DFT results

| Compound | Space group | System | Theory | Result |
|---|---|---|---|---|
| Al4PAsSb2(010) surface | Cm | 8.3 Å film | MACE-MPA-0 (machine-learned potential) | surface energy 0.52 J/m² |
| NaMgAs (sodium magnesium arsenide) | P4/nmm | (100) surface, 10.9 Å film | LAK | electron affinity 3.07 eV |
| Cs2SnI6 | Fm-3m | - | DFT-PBEsol | calculated band gap 0.20 eV |
| V4Co2Ni2SiGe3 | Fmm2 | - | DFT-PBE | volume 14.0 Å³ per atom |
| In4P3N | P-43m | neutral phosphorus vacancy, 32-atom cell | DFT-PBE | density of states within about 0.4 eV of the Fermi level 0.142 states/eV per atom |
| CrPtTe2 (chromium platinum telluride) | P-3m1 | (11-20) surface, 8.4 Å film | DFT-PBE | density of states within about 0.2 eV of the Fermi level 0.703 states/eV per atom; largest spin moment on one atom 2.909 μB |
| Zr2N (zirconium nitride) | P4_2/mnm | (001) surface, 4.9 Å film | DFT-PBEsol | density of states within about 0.2 eV of the Fermi level 0.980 states/eV per atom |
| Pb3ZrTi2O9 (lead zirconium titanium oxide) | Pm | barium replacing lead (4-fold site), 1 in 6 | DFT-PBE | calculated widest gap near the Fermi level 2.072 eV; calculated gap between filled and empty levels 2.072 eV |